Computed values

GaN/In0.0625Al0.1875Ga0.75N on In0.0625Al0.9375N(0001)
functional: HSE06+SOC
electron barrier from the first layer into the second: 0.0156 eV
theoretical first layer's gap: 3.30 eV
theoretical second layer's gap: 3.36 eV

In<sub>0.0625</sub>Ga<sub>0.9375</sub>P<sub>0.1875</sub>Sb<sub>0.8125</sub>/CdSe heterostructure (substrate: Cd<sub>0.75</sub>Mg<sub>0.25</sub>Se(110))
functional: HSE06+SOC
remark: this method failed a lab check: barrier for electrons
electron barrier from the first layer into the second: -0.439 eV

InAs<sub>0.375</sub>P<sub>0.625</sub>/Hg<sub>0.1875</sub>Cd<sub>0.8125</sub>Se heterostructure (substrate: GaSb(110))
functional: HSE06+SOC
remark: this method failed a lab check: barrier for electrons
electron barrier from the first layer into the second: 0.0180 eV

Al<sub>0.75</sub>Ga<sub>0.25</sub>P/AlAs<sub>0.8125</sub>P<sub>0.1875</sub> heterostructure (substrate: GaAs(001))
functional: HSE06+SOC
electron barrier from the first layer into the second: 0.223 eV
hole barrier from the first layer into the second: -0.112 eV
theoretical first layer's gap: 1.85 eV
theoretical second layer's gap: 1.96 eV

CdTe/CdS<sub>0.125</sub>Te<sub>0.875</sub> heterostructure (substrate: CdTe(110))
functional: HSE06+SOC
electron barrier from the first layer into the second: -0.242 eV
hole barrier from the first layer into the second: 0.0337 eV
theoretical first layer's gap: 1.27 eV
theoretical second layer's gap: 1.06 eV

LaAl<sub>0.5</sub>Y<sub>0.5</sub>O<sub>3</sub>/Ba<sub>0.5</sub>Ca<sub>0.5</sub>Zr<sub>0.25</sub>Hf<sub>0.75</sub>O<sub>3</sub> heterostructure (substrate: SrZr<sub>0.75</sub>Sn<sub>0.25</sub>O<sub>3</sub>(001))
functional: a dielectric-dependent hybrid+SOC
remark: this method failed a lab check: barrier for electrons
electron barrier from the first layer into the second: -1.27 eV

AlAs<sub>0.625</sub>Sb<sub>0.375</sub>/In<sub>0.5625</sub>Al<sub>0.4375</sub>As heterostructure (substrate: InP(001))
functional: HSE06+SOC
electron barrier from the first layer into the second: -0.386 eV
hole barrier from the first layer into the second: 0.157 eV
theoretical first layer's gap: 1.52 eV
theoretical second layer's gap: 1.29 eV

InAs<sub>0.4375</sub>P<sub>0.5625</sub>/InP heterostructure (substrate: GaP<sub>0.25</sub>Sb<sub>0.75</sub>(110))
functional: HSE06+SOC
electron barrier from the first layer into the second: 0.134 eV
hole barrier from the first layer into the second: 0.221 eV
theoretical first layer's gap: 0.898 eV
theoretical second layer's gap: 1.25 eV